Within GGA-PBE, Lu₃O₄Br in P4/mmm, no. 123 is found to have an E_form of -3.08 eV/atom.
Within r²SCAN, Ca₂AgBiS₄ in Cmmm, no. 65 is found to have an E_form of -1.39 eV/atom.
Within HSEsol, Cs₂NaP₇ in P1, no. 1 is found to have an E_form of -0.41 eV/atom.
CsBrF₆ in R-3, no. 148 was studied in r2SCAN+rVV10, where its E_form equals -1.64 eV/atom.
C₂NCl₃ in R3m, no. 160 was studied in r2SCAN+D4, where its E_form equals 0.10 eV/atom.
Mn₂VF₆ in P4₂/mnm, no. 136 was studied in r2SCAN+U, where its E_form equals -2.97 eV/atom.
A-site-ordered perovskite YbCu₃Mn₄O₁₂ was studied in r²SCAN, where its E_form equals -1.86 eV/atom.
Within HSE06+D3, HfSeS2 in P21/m is found to have an E_form of -1.29 eV/atom.
ErMoGa5 in P4/mmm was studied in r²SCAN, where its E_form equals -0.27 eV/atom.
Within r²SCAN, inverse trirutile Cr₂WO₆ in P4₂/mnm, no. 136 is found to have an E_form of -2.40 eV/atom.
Within r2SCAN+U, Cr₂V₂O₇ in P-1, no. 2 is found to have an E_form of -2.41 eV/atom.
Within r²SCAN, KCu2F7 in Immm is found to have an E_form of -1.98 eV/atom.
La₂MgVO₆ in P2₁/c, no. 14 was studied in r2SCAN+U, where its E_form equals -3.36 eV/atom.
Within HSE, Tl₂Hf₂O₅ in C2/m, no. 12 is found to have an E_form of -2.49 eV/atom.
SiH₂Se in I-4, no. 82 was studied in r2SCAN+D4, where its E_form equals -0.19 eV/atom.
SrPdPb2Bi in I4mm was studied in r²SCAN, where its E_form equals -0.47 eV/atom.